At the DFT-PBE level, Ni2SiGe (#26) shows a formation energy of -0.4 eV atom⁻¹.
According to SevenNet-0 (machine-learned potential), LaTa3O9 (#12) has a formation energy of -3.1 eV atom⁻¹.
At the DFT-r2SCAN level, GeSb2Se4 (R3m) (remark: doubtful: it includes the strain energy of another functional's geometry) shows a formation energy of -0.2 eV atom⁻¹.
At the DFT-PBEsol level, Sn2Si3Ge5 (#8) (remark: doubtful: it includes the strain energy of another functional's geometry) shows a formation energy of 0.1 eV atom⁻¹.